According to LAK, hcp Ta in P63/mmc (remark: doubtful: it includes the strain energy of another functional's geometry) has an energy relative to the Cccm phase of 220.9 meV per atom.